Computed values

Calculations on B82-Zr2Al (P63/mmc) with rev-vdW-DF2 yield a shortest Al-Zr distance of 2.822 Å and a shortest Zr-Zr distance of 2.947 Å.

Calculations on L12 Zr3Al with rev-vdW-DF2 yield a shortest Al-Zr distance of 3.081 Å and a shortest Zr-Zr distance of 3.081 Å.